Simulation summary

At the r2SCAN+rVV10 level, the reaction C-H* + SiMe3(NMe2) → C-SiMe3* + HNMe2 (ligand exchange on a hydrogen-ended surface) on diamond(111), with one H on each top C atom (0.88 nm² supercell) (remark: a structure isn't fully relaxed) shows a zero-point correction to the activation barrier (from the adsorbed state) of -0.05 eV and a zero-point correction to the transition-state energy (relative to the separated reactants) of -0.05 eV.

According to r2SCAN+rVV10, the etch step (*Si)2Si(OH)2 + H2O(g) + H2O(g) → (*Si)Si(OH)3 + *SiH + H2O(g) (H2O breaking the Si-Si back bond, with a second H2O as the proton's relay; once the site has reacted with 1 H2O) on mono-H-terminated Si(100)-(2×1) (one H bonded to each dimer atom) (1.18 nm² supercell) has a zero-point correction to the activation barrier (from the adsorbed state) of -0.03 eV, a zero-point correction to the transition-state energy (relative to the separated reactants) of 0.18 eV, a zero-point correction to the co-adsorption energy of both molecules before reaction of 0.21 eV and a zero-point correction to the reaction energy (from the separated reactants to the separated products) of 0.03 eV.

At the r2SCAN+rVV10 level, the etch step (*Si)2(*SiF)GeF + F(g) → (*Si)2GeF2 + *SiF• (F• breaking the Ge-Si dimer bond, from the Ge side) on Si0.5Ge0.5(100) (2×1) reconstruction with one F on each atom of the dimers (four-coordinate germanium site, initial bond distances 1.74 Å to fluorine and 2.40, 2.41 and 2.46 Å to silicon, 1.22 nm² cell) (remark: its electronic state is in doubt; one random arrangement of the alloy) shows a zero-point correction to the activation barrier (from the start of the path) of -0.01 eV and a zero-point correction to the transition-state energy (relative to the separated reactants) of 0.03 eV.

At the r2SCAN+rVV10 level, the etch step (*O)2Si(CH3)2 + H2O(g) → (*O)2Si(CH3)(OH) + CH4(g) (H2O replacing CH3) on amorphous SiO2 with a surface Si-CH3 density of 4.1 nm⁻² (fourfold-coordinated Si, initially 1.64/1.65 Å from its O neighbors and 1.84/1.85 Å from its C neighbors, 1.85 Å bond dissociates, 1.45 nm² simulation cell) (remark: one patch of a glass that a learned potential made; one site of one small amorphous model) shows a zero-point correction to the activation barrier (from the adsorbed state) of -0.08 eV, a zero-point correction to the transition-state energy (relative to the separated reactants) of -0.02 eV and a zero-point correction to the adsorption energy before reaction of 0.06 eV.